{"formula": "GaF3(01-12) at its sixfold site", "case": "reaction Ga* + 3 F* + 3 Hacac(g) → Ga vacancy + Ga(acac)3(g) + 3 HF(g) at a top Ga atom (originally bonded to 6 F), 2.01 nm² cell", "xc": "ωB97M-V//r2SCAN+rVV10", "remark": "r2SCAN+rVV10 missed its lab check on which materials etch", "overall reaction energy per atom removed [eV]": 3.01}
{"formula": "SnF4 (bulk)", "sg": "I4/mmm", "case": "etch reaction SnF4(s) + 2 THF(g) → SnF4(THF)2(g)", "xc": "ωB97M-V//r2SCAN+rVV10", "remark": "only r2SCAN+rVV10 has a lab check's verdict", "overall reaction energy per atom removed [eV]": -0.18}
{"formula": "α-AlF3(01-12) at its sixfold-coordinated site", "case": "reaction Al* + 3 F* + HCOOH(g) → Al vacancy + AlF2(HCOO)(g) + HF(g) at a top Al atom (originally bonded to 6 F), cell area 1.92 nm²", "xc": "HSE06-D3(BJ)//r2SCAN+rVV10", "remark": "r2SCAN+rVV10 missed its lab check on which materials etch", "overall reaction energy per atom removed [eV]": 4.96}